Computed values

monoclinic LaGeP2 (space group C2/m, #12)
functional: r2SCAN+rVV10
magnetic moment: 0.00 Bohr magnetons per atom

tetragonal ScNd2Ge2 (space group P4/mbm, #127)
functional: r2SCAN
enthalpy of formation: -0.90 eV/atom

orthorhombic Zn3CaS4 (space group Cmc21, #36)
functional: r2SCAN
mean atomic volume: 20.6 A^3/atom

tetragonal SnIn2CdSb4 (space group I-42m, #121)
functional: r2SCAN+rVV10, Reuss's bound at 300 K
r2SCAN Reuss-averaged bulk modulus at 300 K: 44.4 GPa

hexagonal Ru5B2 (space group P63/mmc, #194)
functional: r2SCAN
crystallographic density Dx: 10.80 g/cc
energy relative to the most stable decomposition products: 54 meV/atom
E_coh per atom: 6.42 eV/atom
electronic density of states at the Fermi level N(EF): 0.50 per eV per atom

Ni2ZnB2 (space group Cmmm)
functional: r2SCAN
enthalpy of formation: -0.17 eV/atom

tetragonal CsSi (space group I41/acd, #142)
functional: r2SCAN
enthalpy of formation: -0.15 eV/atom

orthorhombic Mn2Ti (space group Cmcm, #63)
functional: r2SCAN
calculated band-gap energy: 0.00 eV

tetragonal Fe2Y2O5F2 (space group I41/amd, #141)
functional: r2SCAN
maximal altermagnetic spin-splitting energy: 0.46 eV
average AM spin splitting: 0.116 eV
energy by which the lowest altermagnetic ordering is favored over its best non-AM competitor: 36.1 meV per magnetic atom

Sr3WCr2MnCu2 (space group P-3m1)
functional: r2SCAN
enthalpy of formation: 0.08 eV/atom

BaS2 (space group Pna21)
functional: HSEsol
enthalpy of formation: -1.61 eV/atom

hexagonal V3Se4 (12-31) (space group P63/m, #176)
functional: r2SCAN
γ_surf: 0.63 J/m²

monoclinic TaRuNa2O6 (210) (space group P21/c, #14)
functional: r2SCAN
γ_surf: 1.23 J/m²

orthorhombic Mn3Ti3GeSi2 (space group Pnma, #62)
functional: r2SCAN
rigidity modulus: 93 GPa
elastic modulus: 223 GPa

monoclinic PdAs4 (space group P21/c, #14)
functional: r2SCAN+DMFT at 600 K with a fixed double counting, paramagnetic
band gap of the paramagnetic state from DMFT: 0.0 eV
DFT+DMFT mass enhancement factor: 1.03
DMFT electronic specific heat coefficient per formula unit: 4.0 mJ/(mol K²)
largest equal-time local moment ⟨m_z²⟩^(1/2) from dynamical mean-field theory (DMFT): 0.83 μB
max. long-lived local moment mz (DMFT, PM phase): 0.05 μB

PON (space group I212121)
functional: the RPA on two polymorphs
change in the energy above the starting phase on going from DFT to RPA: 0.0 meV/atom
energy with respect to the starting phase in the random-phase approximation: 0.0 meV/atom
decrease in energy relative to the starting polymorph on applying the RPA: 0.0 meV/atom